Calculated properties

Au3AgZn4 in R-3m, at 20 GPa by DFT-PBEsol -> computed band gap 0.0 eV
BiInO3 in R3c, rhombohedral by DFT-PBEsol -> formation energy -1.4 eV per atom
LaLuV2O8 in I-4m2, +1% biaxial strain in the (001) plane, other dimensions held by DD-r2SCANH -> computed smallest direct gap 5.579 eV
Zr3GeO8 in Pmmm, orthorhombic by SevenNet-0 (machine-learned potential) -> bulk modulus 193 GPa
PdAgO2 in Pmmm, orthorhombic, (001)-plane biaxial strain: -2% by DFT-PBEsol -> density of states within about 0.2 eV of the Fermi level 0.465 states/eV per atom, mean Fermi velocity 3.190 10⁵ m/s, energy relative to the unstrained cell 4.833 meV/atom, mean in-plane stress, positive in tension -2.808 GPa
Hf3As4 in I-43d by mBEEF -> density of states within about 0.4 eV of the Fermi level 0.181 states/eV per atom
TiMo2Si2C5 in R3m, rhombohedral, (0001)-plane biaxial strain: -2% by DFT-PBEsol (remark: without LO-TO splitting) -> highest zone-center phonon 800 cm⁻¹
rock-salt CaSe in Fm-3m by DFT (r2SCAN) -> Poisson's ratio (Hill average) 0.219, longitudinal speed of sound in a polycrystal 5.162 km/s, transverse speed of sound in a polycrystal 3.098 km/s, elastic Debye temperature 343.3 K
K2HgGeSe4 in I-42m by PET-OMAD-S (machine-learned potential) -> volume 27 Å³ per atom
CdAs2 in I4122, tetragonal, (001)-plane biaxial strain: -1% by PBE0 -> computed smallest direct gap 2.079 eV
Y6In2GaP3 in C2/m, monoclinic, (010)-plane biaxial strain: +1% by r2SCAN+SOC -> density of states within about 0.4 eV of the Fermi level 0.441 states/eV per atom, energy relative to the unstrained cell 1.995 meV/atom, mean in-plane stress, positive in tension 1.238 GPa
Ba4PI5 in C2/m by DFT-PBEsol -> volume 46 Å³ per atom